According to r²SCAN+U, 8H hexagonal barium manganese trioxide (600 K) has a κ_L ∥ a (within one 100 nm grain) of 1.7 W/m-K, a b-axis lattice thermal conductivity of a single 100 nm grain of 1.7 W/m-K and a c-axis lattice thermal conductivity of a single 100 nm grain of 2.7 W/m-K.
According to HSE06+SOC, negative charge carriers (e⁻) in copper hafnium telluride (Cu4HfTe4) (I-42m, tetragonal) has a thermopower at 300 K for a doping level of 1e+18 cm⁻³ of -571 μV K⁻¹, a thermopower at 300 K for a doping level of 1e+19 cm⁻³ of -373 μV K⁻¹, a thermopower at 300 K for a doping level of 1e+20 cm⁻³ of -187 μV K⁻¹ and a thermopower at 300 K for a doping level of 1e+21 cm⁻³ of -51 μV K⁻¹.
According to r2SCAN, zinc manganese palladium oxide (Zn2MnPd2O8) (C2/m, monoclinic) (300 K) has a median group velocity of heat-carrying phonons along the direction of lowest thermal conductivity of 2.5 km s⁻¹ and a median relaxation time of heat-carrying phonons along the lowest-κ direction of 33 ps.
According to HSE06+SOC, free holes in Ba3Si6O9N4 (P3, trigonal) (remark: The holes are so heavy that they may hop rather than move in bands, which the calculation assumes) has a thermopower at 300 K for a doping level of 1e+18 cm⁻³ of 754 μV K⁻¹, a thermopower at 300 K for a doping level of 1e+19 cm⁻³ of 555 μV K⁻¹, a thermopower at 300 K for a doping level of 1e+20 cm⁻³ of 356 μV K⁻¹ and a thermopower at 300 K for a doping level of 1e+21 cm⁻³ of 154 μV K⁻¹.